| Crystal | Case | Method | Remark | Result |
|---|---|---|---|---|
| clean silicon (001) 2×1 surface with SB steps of the rebonded type | reaction NH3(g) → NH2* + H* (dissociative adsorption) at two neighbouring rebonded atoms at a step's foot (bare Si and bare Si), slab model with a 4.73 nm² lateral cell | RPBE//r²SCAN+rVV10 | not checked against measurements; other bonds change too; the steps were kept buckled, though a level form with spins is lower in some methods | adsorption energy before reaction (negative if bound) -1.15 eV; reaction energy (from the separated reactants to the product) -1.90 eV |
| clean Si(001) 2×1 | reaction PH3(g) → PH2* + H* (dissociative adsorption; PH2 goes to the Si atom and H to the As atom) at the two atoms of one dimer (bare Si and bare As), slab model with a 2.36 nm² lateral cell | RPBE//r²SCAN+rVV10 | not checked against measurements; the adsorbed state is at another site | adsorption energy before reaction (negative if bound) -0.72 eV |
| clean Si(001)-(2×1) with a single subsurface P dopant atom just under the site | reaction GeH4(g) → GeH3* + H* (dissociative adsorption) at the two atoms of one dimer (bare Si and bare Si), slab model with a 2.36 nm² lateral cell | r²SCAN+rVV10 | not checked against measurements | adsorption energy before reaction (negative if bound) -0.42 eV; reaction energy (from the separated reactants to the product) -2.47 eV |
| clean Si(001)-2×1, with one Sn atom in the nearest like top site that isn't bonded to the site | reaction BH3(g) → BH2* + H* (dissociative adsorption) at the two atoms of one dimer (bare Si and bare Si), 2.36 nm² cell | HSE06-D3(BJ)//r²SCAN+rVV10 | not checked against measurements | adsorption energy before reaction (negative if bound) -2.13 eV; reaction energy (from the separated reactants to the product) -2.03 eV |